Within GGA-PBEsol, the MnCoGe (10-10) surface (P6_3/mmc) (3.5 Å slab) is found to have a density of states within about 0.2 eV of the Fermi level of 1.048 states/eV per atom, a spin polarisation near the Fermi level of -55.81 % and a largest spin moment on one atom of 2.917 μB.
A (010) film of MoRuNi (about 8 Å thick (on the ordered crystal's own axes), with Co for the outermost Ni) was studied in HSE, where its density of states within about 0.2 eV of the Fermi level equals 0.513 states/eV per atom, its spin polarisation near the Fermi level equals -3.48 % and its largest spin moment on one atom equals 2.043 μB.